{"compound": "sapphire (Al₂O₃)", "system": "Cl_O-Zn_Al complex, charge 0, atom: Al with 5 O at 1.78 to 2.01 Å and 1 Cl at 2.13 Å, 2.1 Å from the defect", "method": "r²SCAN", "net Bader charge on Al in the ground state [e]": 2.50, "defect-induced change in the Bader charge on aluminum [e]": -0.02}